Q: What does r²SCAN give for the (31-2) surface of Ta2CoSi2 [C2/m]?
A: The surface energy σ is 2.4 J/m².

Q: What does HSE give for Bi4HgSe7 [P-3m1]?
A: The theoretical Eg is 0.8 eV.

Task: estimate the r2SCAN+rVV10 result for AsBr2Er2 [P-3m1].
Answer: bulk modulus 34 GPa

Q: What does r²SCAN give for the (111) surface of NbMo4Si3 [I4/mcm]?
A: The electron work function is 4.3 eV.

Task: estimate the the study of doping limits (r2SCAN+rVV10, against HSE06's band edges) result for carlfriesite (CaO8Te3).
Answer: n-type doping limit below the conduction band minimum 0.81 eV and Fermi-level limit for hole doping, measured upward from the top of the valence band 0.73 eV

Q: What does r2SCAN+rVV10 give for ScSnTi2 [Cmcm]?
A: The bulk modulus is 96 GPa.

Q: What does HSE give for LaLiO4Ti [P4/nmm]?
A: The theoretical minimum direct band gap is 4.16 eV, the theoretical band gap including spin-orbit coupling is 4.05 eV, the calculated density is 5.01 g cm⁻³ and the formation energy with respect to competing phases is 25 meV/atom.

Task: estimate the HSE result for C4H10N2S [P21/c].
Answer: theoretical minimum direct band gap 4.57 eV

Q: What does r²SCAN give for the Cu11Er2Ga6(10-11) surface [R-3m] (slab: large)?
A: The E_ads(H) from r2SCAN is -0.56 eV, the E_ads(S) from r2SCAN is -2.06 eV and the E_ads(H) − E_ads(S) (r2SCAN) is 1.50 eV.

Q: What does HSE give for NaO6RuSr3 [R-3c]?
A: The theoretical minimum direct band gap is 2.93 eV and the theoretical band gap including spin-orbit coupling is 2.84 eV.

Task: estimate the r²SCAN result for HfMn6Sn6 [P6/mmm].
Answer: magnetic moment per atom 0.0 μ_B/atom

Task: estimate the r²SCAN result for ZrPt [Pm-3m].
Answer: magnetic moment per atom 0.0 μ_B/atom